Calculated properties

1. InGaZnO₄ (amorphous, low density, 5.53 g/cm³), O atom (bonded to 1 In, 1 Ga and 1 Zn at 1.83 to 2.11 Å) (the lower in coupling of 2 such), defect-free, quenched sample 4: r2SCAN (remark: such values missed their lab check; a learned potential made the glass) C_Q(¹⁷O) 4.35 MHz, η_Q 0.72